Simulation summary

RPBE gives an unsaturated bond on a Si atom bonded to three other Si atoms, close to the interface of HfO2 on Si(001) (0.7 Å into the Si from interface 2, the lower (001) face of Si against HfO2, total charge 0, reaction: Si-Cl + H2O → Si-OH + HCl) (remark: one path at one site in one model; an end point may not be fully relaxed; the path dips below its end; not checked against measurements) an EFS relative to isolated neutral passivated site + H2O(g) of 0.85 eV.